First-principles data

clean, dimerized Si0.5Ge0.5(100) with p(2x2) dimer buckling, surface Ge atom (bonded to 2 Si and Ge, and to Ru of the adsorbate; 0.7 Å below the adsorbate-free surface's top heavy atom) beside intact adsorbed Ru(EtCp)2, coverage 0.82 per nm² by HSE06 ΔSCF on r2SCAN+rVV10 geometries (remark: its lab check passed, but had no case like this; one random arrangement of the alloy; partly dissociated, with a bond stretched by over 18%; a 3p hole stands in for the 3d one) → Ge 3d5/2 binding energy (referenced to the vacuum level of the adsorbate-free surface, calibrated to one measured line) 33.93 eV, Ge 3d5/2 relative binding energy (substrate line set to zero) -0.01 eV